r2SCAN+rVV10 predicts that a neutral Bi atom on Si's site in clean strained-Si (001) surface (2×1, −3.0% in-plane strain) (2.22 nm² cell) (remark: this method missed its lab check; may include the trapping of the dopant's carrier) has an energy of the atom in the sixth layer relative to the ninth layer of -0.13 eV.